DFT results

At the HSE06 hybrid DFT level, Cs1 Rb1 Se3 (Cmc2_1) shows a calculated band gap of 1.71 eV. According to r2SCAN+rVV10, Cl1 Fe1 O1 (P4_2/m) has a largest atomic moment of 3.58 μB, a magnetisation of 0.00 T and a lead of parallel spins over the best other order of -325.2 meV per magnetic atom. At the r2SCAN+rVV10 level, Th7Sb4Te8 (Pm) shows a magnetic moment of 0.00 μB per atom. At the HSE06 hybrid DFT level, Li5Nd4LuSe2S8 (P1) (remark: 4f levels left out) shows a calculated least direct gap of 3.32 eV and a calculated band gap with spin-orbit coupling of 3.18 eV. According to r2SCAN meta-GGA, Gd1 I2 O4 Re1 (C222_1) has a calculated band gap of 1.92 eV. According to r2SCAN meta-GGA, As1 Co6 Re6 (R-3m) has a largest atomic moment of 1.41 μB, a magnetisation of 0.59 T, a size of the spin polarisation at Fermi level of 17 % and a lead of parallel spins over the best other order of 3.3 meV per magnetic atom. At the HSE06 hybrid DFT level, Ba1 Hf1 Li2 O8 Si2 (C2/m) shows a calculated band gap of 5.93 eV. According to r2SCAN meta-GGA, ThUOs6B2 (Fm-3m) has a density of 17.97 g/cm³, an energy above competing phases of 129 meV/atom, a cohesive energy of 7.49 eV/atom and a states at Fermi level of 0.41 per eV per atom. According to r2SCAN with spin-orbit coupling, Br2 I2 Th1 (Imma) has a band gap with spin-orbit coupling in r2SCAN of 2.49 eV. At the r2SCAN meta-GGA level, Ga6 Ni5 (P4/mmm) shows a formation energy of -0.36 eV per atom. According to r2SCAN meta-GGA, B1 F4 Na1 (P2_1/m) has a magnetic moment of 0.00 μB per atom. According to r2SCAN meta-GGA, Ca2 F7 Pu1 (Immm) has a formation energy of -4.13 eV per atom. At the r2SCAN meta-GGA level, Ba2 Ge1 Mn4 P3 (P4mm) shows a magnetic moment of 0.00 μB per atom. According to r2SCAN meta-GGA, Cr1 O6 Sr2 V1 (Fm-3m) has a largest atomic moment of 2.16 μB, a magnetisation of 0.00 T and a lead of parallel spins over the best other order of -84.2 meV per magnetic atom. At the HSE06 hybrid DFT level, As2 Cs2 Ni1 (Cmcm) shows a calculated least direct gap of 1.83 eV. At the r2SCAN+rVV10 level, I4 La4 O4 Te3 (P2) shows a volume of 32.4 Å³ per atom. At the HSE06 hybrid DFT level, Ba1 C2 O6 Pb1 (Pm) shows a calculated band gap of 5.19 eV. According to G0W0@r2SCAN, Ca1 Fe1 H8 Mg2 (P-3m1) (start: r²SCAN) has a least direct gap by G0W0 from r2SCAN of 3.62 eV and an excess of the least direct gap over the band gap by G0W0 from r2SCAN of 0.10 eV. According to r2SCAN+U, Mg1 O7 V6 (R3m) has a formation energy of -2.19 eV per atom. According to DFT (PBE), ScB2C2 (Pbam) has a shear modulus of 152 GPa and a Young's modulus of 361 GPa. According to r2SCAN meta-GGA, Cr5 Cs1 S6 Te2 (C2/m) has a formation energy of -0.99 eV per atom. At the r2SCAN meta-GGA level, K2 Li14 O14 Zr3 (Immm) shows a density of 3.18 g/cm³, an energy above competing phases of -16 meV/atom and a cohesive energy of 4.94 eV/atom. At the DFT (PBE) level, Rb1 Se1 (P-62m) shows a formation energy of -0.94 eV per atom. According to HSE06 hybrid DFT, Ba1 I2 O1 Sr1 (Ima2) has a calculated band gap of 4.22 eV. At the r2SCAN+rVV10 level, Ac1 F6 La1 (Pmmn) shows a volume of 14.3 Å³ per atom. Experiment gives I1 Li1 (NaCl structure, Fm-3m) a band gap of 6.1 eV. At the DFT (PBE) level, I1 Li1 (C2/c) shows a calculated band gap of 4.39 eV. At the r2SCAN meta-GGA level, Be2 La2 O7 Ti1 (C2/c) shows an electronic permittivity by r2SCAN of 4.64. At the r2SCAN+rVV10 level, AgHg2InSe4 (I-4) shows a magnetic moment of 0.00 μB per atom. According to r2SCAN+rVV10, Cd1 I3 Li1 (R3m) has an exfoliation energy of 16.0 meV/Å². According to r2SCAN+rVV10, Te1 Tl1 (I4/mcm) has a shear modulus of 15 GPa and a Young's modulus of 38 GPa. At the DFT (PBE) level, scheelite CaWO4 shows a magnetic moment of 0.00 μB per atom. Measurements on Br4 Nb1 (phase not stated) find a density of 4.72 g/cm³. At the r2SCAN+D4 level, Br4 Nb1 (Cc) shows a density of 4.74 g/cm³ and an energy above competing phases of 47 meV/atom.